DFT results

At the rev-vdW-DF2 level, an ordered monolayer of the carboxylic acid C12H24O3 (R-COOH → RCOO* + H*, R = 11-hydroxyundecyl, H* on a surface anion) on unmodified WO3(001) in the monoclinic phase (3.69 molecules per nm², 2 per cell) (remark: protons moved, so the layer isn't quite the equation's product) shows a number of gauche defects in the chains of 0 per cell, a mean number of adsorbate–substrate bonds of 1 per molecule and an average O–W bond length (molecule–surface) of 2.24 angstrom.

According to LAK + Landauer transport, N at the Σ5 [001] symmetric tilt grain boundary with (210) boundary plane in fcc Rh (interstitial, 1.24 solute atoms per nm²) (remark: the same calculation in r2SCAN missed its lab check on pure metals' clean boundaries; may not be converged) has a RA_doped − RA_clean of 0.033 fΩ m², a resistance–area product (RA) of 0.335 fΩ m², a mean electron reflectivity of 44.3 % and an area-normalised Landauer conductance, G/A of 1.321 ×10¹⁵ S/m².